Calculated properties

| formula | functional | formation energy per atom [eV atom⁻¹] | experimental value |
|---|---|---|---|
| cotunnite-type calcium difluoride | vdW-DF | -4.39 | CaF2 (fluorite, Fm-3m): formation enthalpy -1228 kJ/mol (298.15 K) |